| Compound | System | Theory | Remark | Result |
|---|---|---|---|---|
| SiH(NH2)2-H cluster (H-rich nitride or polysilazane model) with its Si-H bond oxidized by HO2⁻ in water | 3 further explicit waters, etchant at 1 mol/L, multistep oxidation | LC-ωPBE-D3(BJ)/SMD//B3LYP-D4 | this method missed its lab check; probably overstates the barrier, as another protonated group would leave first | Δ‡G at 25 °C (greatest increase from the reactants or any preceding local minimum) 94.0 kJ/mol; log10 of the pseudo-first-order Eyring rate constant per bond in s⁻¹ at 25 °C and 1 mol/L etchant -3.7 |
| Ni(CH2CHCH2)2 on the Ni/Si-terminated NiSi(010) surface (b < a < c setting) | - | RPBE//rev-vdW-DF2 | the same calculation in rev-vdW-DF2 missed its lab check; some starts fell apart, so it may be short-lived | energy of adsorption (negative = exothermic) -1.68 eV; formation energy E_f with respect to solid nickel and gaseous CH4 and H2 6.07 eV |